Within r2SCAN+rVV10, tetragonal Li3InSb2 (No. 122) is found to have an enthalpy of formation of -0.57 eV/atom.
Within DD-r2SCANH with spin-orbit coupling, orthorhombic Na2CuP (No. 63) is found to have a lowest direct band-to-band transition energy minus band gap in DD-r2SCANH of 0.19 eV.
Within r2SCAN, monoclinic SrLa7Cr4Ru4O24 (No. 6) is found to have a shear modulus of 72 GPa and a Young's modulus of elasticity of 190 GPa.
Within r2SCAN+rVV10, Cd6Te5S (Cm) is found to have a D_calc of 5.67 g cm⁻³, a decomposition energy ΔEd (compound minus competing phases) of 14 meV atom⁻¹ and a crystal binding energy relative to isolated atoms of 2.51 eV/atom.